Simulation summary

An O atom (neighbours In at 2.09 Å (which has 5 O), In at 2.14 Å (4 O), In at 2.21 Å (5 O), In at 2.21 Å (6 O)) in InGaZnO4 (amorphous, low density, 5.53 g/cm³) (non-defective cell, melt-quench realization 7) was studied in LAK ΔSCF on r²SCAN geometries (remark: not checked against measurements; a learned potential made the glass), where its ΔEB(O 1s) with respect to the pristine-film O average equals 0.02 eV.

Within r²SCAN+rVV10, the reaction O-SiMe3* + WF6 → O-WF5* + SiMe3F (inhibitor's displacement; following O-H* + SiMe3(NMe2) → O-SiMe3* + HNMe2; the grafted Si is bonded to one O of the surface) on silanol-terminated SiO2(101) in the α-cristobalite structure, αOH = 4.9 OH/nm² (single silanols only) (1.63 nm² surface cell) (remark: not checked against measurements) is found to have an adsorption energy before reaction (negative if bound) of -0.43 eV, a reaction energy ΔE, separated reactants → separated products of -0.25 eV, a ΔE_rxn from the separated reactants to the adsorbed products, prior to desorption of -0.79 eV and an E_des of the gaseous product of 0.54 eV.